| crystal | symmetry | system | theory | remark | result |
|---|---|---|---|---|---|
| HfO2(-111) (monoclinic, chlorinated surface, 9.2 Cl/nm²) | - | ligand transfer Cl* + Hdmae → dmae* + HCl (dmae = 2-dimethylaminoethoxide), which hands dmae to a top Hf atom (originally bonded to 4 O and 3 Cl), lateral cell area of 1.31 nm² | HSE06-D3(BJ)//r²SCAN+rVV10 | not checked against measurements; a far lower form of the product probably exists; includes the strain of a crowded layer | reaction energy (from the separated reactants to the separated products) -0.60 eV; reaction energy (from the separated reactants to the adsorbed products, before desorption) -0.94 eV; desorption energy of the gaseous product 0.34 eV |
| clean CoSi2(111) surface with Si–Co–Si trilayer termination | - | C atom (bonded to 3 H and O; one of 4 alike) of intact adsorbed Ti(OMe)4, adsorbate coverage of 0.91 per nm² | RPBE ΔSCF on r²SCAN+rVV10 geometries | not checked against measurements | core-level C 1s binding-energy shift (relative to C bonded to 3 H and O in gaseous Ti(OMe)4, after adding the adsorbate-free surface's work function) -0.27 eV |
| Si-doped InAlP2 (P4̅m2), 3.12% Si_P, 6.8×10²⁰ cm⁻³ | - | ordered alloy supercell, periodic charge-neutral doping, pristine r2SCAN lattice constants, SOC not included | r2SCAN meta-GGA | not checked against measurements | computed band gap of the undoped host 1.919 eV |
| Si–N bond cleavage in Si(NH2)2(OH)-N(SiH3)2 (a silicon nitride cluster model) by HF2⁻ with NH4⁺ in aqueous solution | - | explicit solvation by 3 extra waters, 1 molar etchant in preassociated form, associative channel | ωB97M-V/SMD//B3LYP-D4 | this method missed its lab check | electronic energy of the product complex relative to the separated reactants -124.1 kJ/mol |
| InGaZnO4 in the amorphous state | - | Zn atom (neighbours O at 1.90, 1.99 and 2.12 Å; H at 1.76 Å; nearest metal Ga at 2.86 Å; 1.76 Å from the defect) at an O vacancy holding one H (charge 0; as H on metal; the missing O was bonded to 1 Ga and 2 Zn; nearest metals Ga at 1.9 Å, Zn at 1.9 Å, Zn at 2.2 Å, Zn at 3.4 Å and Ga at 3.8 Å) | HSE06 on r²SCAN geometries | a learned potential made the glass; it may ionize in a larger cell; this form is never the stable one in HSE06 | net s spin on the atom (in its PAW sphere) 0.008 electrons; net p spin on the atom (in its PAW sphere) 0.009 electrons; net d spin on the atom (in its PAW sphere) 0.005 electrons |
| V2N | P-31m | Cr in solid solution, Δμi ≤ 0 and vacancy E_f ≥ 0 as the only bounds on the rich limits, no limits from other compounds | PBEsol on r²SCAN geometries | not checked against measurements | equilibrium activation energy of diffusion as an interstitial, from its most stable site (V-rich) 4.75 eV; equilibrium activation energy of diffusion as an interstitial, from its most stable site (N-rich) 6.43 eV |
| a CuInP2S6-type monolayer of CuGaP2Se6 | - | uniform polarization reversal at fixed lattice | DFT-LDA | not checked against measurements | switching barrier 22.13 meV per 10-atom cell |
| C | Fd-3m | Mg_C–C_i complex, charge -1, C1 but nearly Cs symmetry, local vibrational mode: the 2nd highest of 2 found about its light atoms, mostly of atoms other than the defect's C | r2SCAN meta-GGA | - | share of the mode's kinetic energy (on a nearby C, the higher in share of 2 such) 0.49; share of the mode's kinetic energy (on a nearby C, the lower in share of 2 such) 0.18; share of the mode's kinetic energy (on a C 1.50 Å from the defect's C) 0.17; share of the mode's kinetic energy (on a C 1.61 Å from the defect's C) 0.13 |
| hexagonal La2O3 | - | Ti_La, μ_tot(q = +2) = 1 μB, μ_tot(q = +1) = 0 μB | HSE06 hybrid DFT | from an extrapolated curve; such values missed their lab check | relaxation energy (charge +2, from the geometry of charge +1) 0.98 eV; Huang Rhys factor (charge +2, from the geometry of charge +1) 36 |
| the gas-phase oxidative addition RhCl3 + CH3CH2I → Rh(C2H5)Cl3I | - | - | ωB97X-D3(BJ) | a ground state's spin is unsure; a species has a lower, rearranged form | reaction entropy at 298 K and 1 bar -160.9 J/(mol K); zero-point contribution to the reaction enthalpy 3.2 kJ/mol |
| product complex of the gas-phase reaction Mo(N(CH3)2)4 + C6H5OH → Mo(OC6H5)(N(CH3)2)3 + HN(CH3)2 | - | singlet; second reactant: a molecular model of a phenolic hydroxyl; surface modeled: an oxidised carbon mask, or a resist | PW6B95-D3(BJ)//ωB97X-D3(BJ) | not checked against measurements | enthalpy at 298 K relative to the separated reactants -74.2 kJ/mol |
| gaseous Y(NH2)(NEtMe)2 | - | name: amidobis(ethylmethylamido)yttrium | ωB97M-V without VV10//ωB97X-D3(BJ) | - | dipole moment 0.34 D |
| Pd2Al3 | P-3m1 | freestanding (11-20) thin film (t = 0.42 nm), thickness of 2 atomic planes | r2SCAN meta-GGA | - | density of states at the Fermi level 0.720 states/(eV atom) |
| hydroxylated α-quartz SiO2(10-10) with 7.6 vicinal silanols nm⁻² | - | etch step (*O)3Si(OH) + HF(g) + H2O(g) → (*O)2SiF(OH) + *OH + H2O(g) (HF breaking the Si-O back bond, with H2O as the proton's relay), periodic slab with a lateral area of 1.31 nm² | HSE06-D3(BJ)//r²SCAN+rVV10 with a CCSD(T) cluster correction | not checked against measurements; a better way to the gas may need less | desorption energy of the gaseous product 0.41 eV |
| amorphous In-Ga mixed oxide with a molar In-to-Ga ratio of 1:2 | - | O atom (neighbours Ga at 1.81 Å (which has 4 O), Ga at 1.87 Å (4 O), In at 2.17 Å (4 O); 2.36 Å from the defect) at interstitial H (charge -1; as H on metal; nearest metals Ga at 1.8 Å, In at 2.0 Å, In at 2.7 Å, Ga at 3.2 Å and In at 3.4 Å) | r²SCAN ΔSCF | not checked against measurements; a learned potential made the glass; usually not the lowest form at this charge; without the cell's charged background, about 0.2 eV higher per unit of positive charge | core-level O 1s binding-energy shift (relative to its element's mean in the defect-free film) 0.16 eV |
| GaAlSb2 | P-4m2 | Cr on Al's site, an ordered alloy | r²SCAN+rVV10 | - | unpaired electrons (charge 0) 3; unpaired electrons (charge -1) 4; unpaired electrons (charge -2) 5; local moment on the Cr atom (charge 0, in its PAW sphere) 3.21 μB; local moment on the Cr atom (charge -1, in its PAW sphere) 3.39 μB; local moment on the Cr atom (charge -2, in its PAW sphere) 3.54 μB |
| 4H-SiC | P63mc | Cl on C's site next to Ga on Si's site, in its lowest form at each charge | HSE06 hybrid DFT | not checked against measurements | relaxation volume (charge 0) 15.5 Å³; slope of the formation energy with tensile biaxial strain in the (001) plane (charge 0) -469 meV/%; slope of the formation energy with tensile strain under uniaxial stress along [100] (charge 0, minimum over orientations) -201 meV/%; slope of the formation energy with tensile strain under uniaxial stress along [100] (charge 0, maximum over orientations) -154 meV/% |
| (111) face of β-PbF2 | - | reaction Pb(PMe3)* + 2 F* → Pb vacancy + PbF2(PMe3)(g) at a top Pb atom (originally bonded to 7 F), lateral cell area of 1.35 nm² | HSE06-D3(BJ)//r²SCAN+rVV10 | not checked against measurements; the vacancy's form may be peculiar to r2SCAN+rVV10 | desorption energy of the etch product 3.04 eV |
| gas-phase oxidative addition Rh(C2H4)Cp + HF → RhH(C2H4)CpF | - | - | ωB97X-D3(BJ) | - | Hirshfeld charge on the Rh in the product 0.41 e |
| elementary step SiHCH3* → SiCH3* + H* at the Si/Ti-terminated (0001) surface of Ti5Si3 | - | - | RPBE//rev-vdW-DF2 | not checked against measurements; the program warned about an electronic state | reaction energy (each species adsorbed separately) -0.77 eV |
| baddeleyite (ZrO2) | - | Pt_Zr, M_tot = 1 μ_B at q = -1, M_tot = 0 μ_B at q = -2, metastable state at q = -1 | HISS | one charge is never the lowest (negative U); this method missed its lab check | transition level above valence band (-1/-2) 2.87 eV; transition level below conduction band (-1/-2) 3.27 eV |
| reaction Hf(MeCp)* → Hf* + (MeCp)* on Hf/N-terminated HfN(100) | - | - | harmonic transition-state theory on r²SCAN+rVV10//rev-vdW-DF2 | the same calculation in rev-vdW-DF2 missed its lab check on barriers; DFT didn't follow the whole path | log10 of the forward rate constant in s⁻¹ (200 °C) -0.9; log10 of the forward rate constant in s⁻¹ (300 °C) 1.4; log10 of the forward rate constant in s⁻¹ (400 °C) 3.0; log10 of the backward rate constant in s⁻¹ (300 °C, per site at unit coverages) 11.0 |
| the reaction Pt(CH3)2(CO)2* → Pt(CH3)(CO)2* + CH3* on Si-terminated PtSi(011) (axes b < a < c) precovered with 15.8 Si per nm² | - | 1.58 nm² cell | harmonic transition-state theory on r²SCAN+rVV10//rev-vdW-DF2 | the same calculation in rev-vdW-DF2 missed its lab check on clean surfaces' barriers; the barrier may be too high, as the path starts above the reactants' lowest state; the surface itself rearranges; the search may have missed a lower arrangement of the layer; may be too fast, as any rise to the separated fragments isn't counted | log10 of the reaction probability per collision from the gas (300 °C) -1.6 |
| splitting of surface-bound SiH3Br into surface-bound SiH2Br and one hydrogen adatom on the silicon/titanium-terminated (131) face of C54 TiSi2 (a-axis shortest, c-axis longest) | - | - | harmonic transition-state theory on optB88-vdW//rev-vdW-DF2 | the same calculation in rev-vdW-DF2 missed its lab check on barriers; it probably has a faster way to split | log10 of the forward rate constant in s⁻¹ (200 °C) 12.9; log10 of the forward rate constant in s⁻¹ (300 °C) 12.9; log10 of the forward rate constant in s⁻¹ (400 °C) 12.9; log10 of the backward rate constant in s⁻¹ (300 °C, per site at unit coverages) 10.0; log10 of the reaction probability per collision from the gas (300 °C) 0.0 |